{"compound": "Hg3SSe2", "space_group": "P3m1", "system": "+2% uniaxial strain along [0001]", "method": "CAM-B3LYP", "calculated lowest direct band-gap energy E_dir [eV]": 2.172}
{"compound": "Mo5VTiTa", "space_group": "No. 107", "method": "r²SCAN", "density ρ [g/cm³]": 10.15, "⟨dNN⟩ [Å]": 2.708, "unit-cell edge length a [Å]": 4.450, "lattice parameter c [Å]": 12.55, "V-site bond length averaged over the 8 nearest neighbours [Å]": 2.710}
{"compound": "Pt3RuZr2Si4", "space_group": "No. 115", "system": "pressure: 10 GPa", "method": "r²SCAN", "volume change [%]": -4.447}
{"compound": "UPt2Si2", "space_group": "P4/nmm", "method": "PBEsol", "average DOS within approximately ±0.2 eV of the Fermi level [states/eV per atom]": 1.725, "spin polarization ratio near the Fermi energy [%]": 75.40, "maximum spin magnetic moment on a single atom [μB]": 1.873, "expt.": "ordered moment = 1.67 μB (for U)"}
{"compound": "CsGeSbBr6", "space_group": "No. 149", "method": "MACE-MPA-0 (machine-learned potential)", "bulk elastic modulus [GPa]": 11}
{"compound": "C4H4I2ZnN2", "space_group": "No. 15", "method": "HSE06+D3(BJ)", "calculated band gap [eV]": 2.58}
{"compound": "TiCl3", "system": "two-dimensional (2D) nanosheet", "method": "PBEsol", "average DOS within approximately ±0.2 eV of the Fermi level [states/eV per atom]": 0.644, "spin polarization ratio near the Fermi energy [%]": 99.85, "maximum spin magnetic moment on a single atom [μB]": 0.821}
{"compound": "U2N2Te", "space_group": "I4/mmm", "system": "+1.8% shear strain between [100] and [001]", "method": "HSE06", "magnetization M [Bohr magnetons per atom]": 0.80}
{"compound": "FeRuMg2O6", "space_group": "No. 146", "system": "R3-type order, 54% pairs of dissimilar atoms", "method": "MGGAC", "calculated band gap [eV]": 0.91}
{"compound": "C8H8N2O2", "space_group": "No. 15", "system": "pressure: 3 GPa", "method": "HSE06+D3(BJ)", "calculated lowest direct band-gap energy E_dir [eV]": 3.561}
{"compound": "Ga3Co2Mn", "space_group": "No. 123", "method": "PBEsol+DMFT", "maximum PM-phase persistent d-shell moment [μB]": 2.366, "maximum equal-time d-shell moment [μB]": 2.852}
{"compound": "AgMo", "space_group": "No. 166", "method": "PBEsol+DMFT", "maximum PM-phase persistent d-shell moment [μB]": 0.166, "maximum equal-time d-shell moment [μB]": 1.820, "quasiparticle mass renormalization": 1.155}
{"compound": "C22H12N2O2S", "space_group": "No. 2", "system": "pressure: 2 GPa", "method": "SCC-DFTB+LJ (tight binding)", "calculated lowest direct band-gap energy E_dir [eV]": 1.469}
{"compound": "Ge2SnSSe2", "space_group": "C2", "system": "C2 order with 56% unlike pairs", "method": "PET-OMAD-S (machine-learned potential)", "V/N [Å3/atom]": 22.6}
{"compound": "TiGe", "space_group": "No. 123", "method": "HSE06", "V/N [Å3/atom]": 15.5}
{"compound": "Ge3Si4C3", "space_group": "No. 160", "method": "MS2", "average DOS within approximately ±0.2 eV of the Fermi level [states/eV per atom]": 0.117}
{"compound": "TiMo2S6", "space_group": "No. 162", "method": "HSE06", "calculated band gap [eV]": 0.00}
{"compound": "Ag2V3TiTa6", "space_group": "No. 107", "method": "r²SCAN", "density ρ [g/cm³]": 12.49, "⟨dNN⟩ [Å]": 2.739, "unit-cell edge length a [Å]": 4.502, "lattice parameter c [Å]": 19.71, "mean first-shell distance ⟨R⟩ for the Ta site [Å]": 2.939}
{"compound": "N", "space_group": "P-1", "system": "at 1 GPa", "method": "vdW-DF-cx", "average electron effective mass [m₀]": 1.19}
{"compound": "AlIn3P2Sb2", "space_group": "No. 38", "system": "uniaxial strain ∥ [100]: -1%", "method": "r²SCAN", "energy relative to the unstrained structure [meV atom⁻¹]": 0.762, "σ (uniaxial, tension positive) [GPa]": -0.841}
{"compound": "Sc2Te3", "space_group": "Fddd", "system": "at 1 GPa", "method": "HSE06", "maximum first-shell Sc–neighbour separation r_max [Å]": 2.930, "volume change [%]": -2.457}
{"compound": "Au7Cr", "space_group": "No. 123", "method": "PBEsol", "density ρ [g/cm³]": 17.76, "⟨dNN⟩ [Å]": 2.844, "unit-cell edge length a [Å]": 5.757, "lattice parameter c [Å]": 4.037, "Au-site bond length averaged over the 12 nearest neighbours [Å]": 2.873}
{"compound": "Cu4AgCo3", "space_group": "No. 8", "system": "under +2.25% shear between [100] and [010]", "method": "r²SCAN", "average DOS within approximately ±0.2 eV of the Fermi level [states/eV per atom]": 0.501, "spin polarization ratio near the Fermi energy [%]": -44.02, "maximum spin magnetic moment on a single atom [μB]": 1.954, "energy relative to the unstrained structure [meV atom⁻¹]": 0.466, "shear component of the stress tensor [GPa]": 0.543}
{"compound": "BiIn", "space_group": "No. 123", "system": "pressure: 2 GPa", "method": "TASK", "calculated band gap [eV]": 0.00}